formula & symmetry & case & functional & remark & result \\
\hline
monoclinic HfO2 & P21/c & F on O's site next to Nb on Hf's site, charge 0, spin 1, on the O site with 3 Hf at a mean 2.08 Å, about C1 symmetry, nucleus: O with 3 Hf at 2.12 to 2.24 Å and 1 Nb at 2.21 Å, 2.21 Å from the atom with the most spin & HSE06 hybrid DFT & - & ¹⁷O hyperfine coupling (A_xx + A_yy + A_zz)/3 0.29 MHz; anisotropic ¹⁷O hyperfine coupling constant b (A∥ = a + 2b) -2.27 MHz; nuclear quadrupole coupling constant of ¹⁷O -0.70 MHz; η_EFG 0.86; spin-up minus spin-down electron count in the atom's Voronoi cell 0.061 electrons; p contribution to the site's PAW-sphere spin magnetisation 0.013 electrons \\
α-quartz silica & - & copper-germanium pair (Cu_i–Ge_Si), charge 0, spin 1/2, about C1 symmetry, nucleus: O with 1 Si at 1.60 Å and 1 Ge at 1.76 Å, 3.75 Å from the atom with the most spin & HSE06 hybrid DFT & this charge is never the stable one & ¹⁷O hyperfine coupling (A_xx + A_yy + A_zz)/3 -19.0 MHz; anisotropic ¹⁷O hyperfine coupling constant b (A∥ = a + 2b) -3.67 MHz; nuclear quadrupole coupling constant of ¹⁷O -6.34 MHz; η_EFG 0.38; spin-up minus spin-down electron count in the atom's Voronoi cell 0.020 electrons; l = 0 projected spin population in the atom's PAW sphere 0.002 electrons \\
sapphire (aluminum oxide) & - & nitrogen-calcium pair (N_O–Ca_Al), charge -1, spin 1/2, about C1 symmetry, nucleus: O with 3 Al at 1.81 to 1.93 Å and 1 Ca at 2.29 Å, 2.72 Å from the atom with the most spin & PBEsol on HSE06 geometries & - & ¹⁷O hyperfine coupling (A_xx + A_yy + A_zz)/3 -3.37 MHz; anisotropic ¹⁷O hyperfine coupling constant b (A∥ = a + 2b) -2.75 MHz; nuclear quadrupole coupling constant of ¹⁷O 3.13 MHz; spin-up minus spin-down electron count in the atom's Voronoi cell 0.015 electrons \\
β-gallium(III) oxide & - & rhenium-on-gallium substitution (Re_Ga), charge +1, spin 3/2, on the Ga site with 6 O at a mean 2.00 Å, about Cs symmetry, nucleus: O with 2 Ga at 1.86 to 1.98 Å and 1 Re at 2.00 Å, 2.0 Å from the atom with the most spin, mean of 2 alike & r²SCAN on HSE06 geometries & in a test radical the isotropic part was over 25% off the all-electron value & ¹⁷O hyperfine coupling (A_xx + A_yy + A_zz)/3 -6.46 MHz; anisotropic ¹⁷O hyperfine coupling constant b (A∥ = a + 2b) -3.25 MHz \\
zircon-type hafnium silicate & - & phosphorus-aluminum pair (P_Si–Al_Si), charge +1, spin 1/2, about Cs symmetry, nucleus: O with 1 Si at 1.63 Å and 2 Hf at 2.11 to 2.31 Å, 2.77 Å from the atom with the most spin, mean of 2 alike & PBEsol on HSE06 geometries & - & ¹⁷O hyperfine coupling (A_xx + A_yy + A_zz)/3 -2.77 MHz; anisotropic ¹⁷O hyperfine coupling constant b (A∥ = a + 2b) -7.07 MHz; nuclear quadrupole coupling constant of ¹⁷O 2.34 MHz; spin-up minus spin-down electron count in the atom's Voronoi cell 0.044 electrons \\
HZO (HfZrO4) & No. 7 & scandium-on-hafnium substitution (Sc_Hf), polar orthorhombic phase, Hf and Zr in alternate (001) planes, charge 0, spin 1/2, about C1 symmetry, nucleus: O with 1 Sc at 2.16 Å, 1 Hf at 2.25 Å and 1 Zr at 2.27 Å, with the most spin & HSE06 hybrid DFT & a lower, rearranged state exists & ¹⁷O hyperfine coupling (A_xx + A_yy + A_zz)/3 -46.9 MHz; anisotropic ¹⁷O hyperfine coupling constant b (A∥ = a + 2b) -123 MHz; nuclear quadrupole coupling constant of ¹⁷O -14.0 MHz; η_EFG 0.05; spin-up minus spin-down electron count in the atom's Voronoi cell 0.821 electrons; l = 0 projected spin population in the atom's PAW sphere 0.012 electrons \\
m-zirconium dioxide & - & chlorine-calcium pair (Cl_O–Ca_Zr), charge -2, spin 1/2, on the O site with 3 Zr at a mean 2.09 Å, about C1 symmetry, nucleus: O with 4 Zr at 2.12 to 2.37 Å, 2.13 Å from the atom with the most spin & DD-PBE0 on HSE06 geometries & - & ¹⁷O hyperfine coupling (A_xx + A_yy + A_zz)/3 2.16 MHz; anisotropic ¹⁷O hyperfine coupling constant b (A∥ = a + 2b) -5.96 MHz; nuclear quadrupole coupling constant of ¹⁷O 0.28 MHz; spin-up minus spin-down electron count in the atom's Voronoi cell 0.068 electrons \\
magnesium oxide (MgO) & No. 225 & lithium-boron pair (Li_Mg–B_Mg), charge +1, spin 1/2, about Cs symmetry, nucleus: O with 6 Mg at 2.09 to 2.13 Å, 2.94 Å from the atom with the most spin, mean of 2 alike & HSE06 hybrid DFT & HSE06, which gave the structure, may spread the hole too far & ¹⁷O hyperfine coupling (A_xx + A_yy + A_zz)/3 -1.86 MHz; anisotropic ¹⁷O hyperfine coupling constant b (A∥ = a + 2b) -5.21 MHz; nuclear quadrupole coupling constant of ¹⁷O -0.72 MHz; η_EFG 0.63; spin-up minus spin-down electron count in the atom's Voronoi cell 0.029 electrons; l = 0 projected spin population in the atom's PAW sphere 0.001 electrons \\